Calculated properties

Within r²SCAN with semicore states, a Ga atom (bonded to 4 O at 1.82 to 1.85 Å) in amorphous InGaZnO4 with a low mass density of 5.53 g cm⁻³ (defect-free, quenched sample 7) (remark: such values missed their lab check; a learned potential made the glass) is found to have a nuclear quadrupole coupling constant C_Q of ⁷¹Ga of -8.2 MHz.